Formula & Case & Method & Remark & Result \\
\hline
gaseous Cr2F4O4, the dimer of CrO2F2 & from the crystal with space group P21/c, 4 formula units per primitive cell & rev-vdW-DF2 & the crystal's bond lengths may be wrong, to judge by measurements & dipole moment 0.00 D; lowest harmonic wavenumber 32 cm-1 \\
gaseous PtO3 & name: platinum trioxide & ωB97M-V without VV10//ωB97X-D3(BJ) & - & dipole moment 0.00 D \\
gaseous Mo(PMe3) & name: (trimethylphosphine)molybdenum & ωB97M-V without VV10//ωB97X-D3(BJ) & a ground state's spin is unsure & dipole moment 5.87 D \\
gaseous C2F5Cl & name: chloropentafluoroethane & ωB97M-V without VV10//ωB97X-D3(BJ) & - & dipole moment 0.59 D; mean static electronic polarizability 6.70 Å³ \\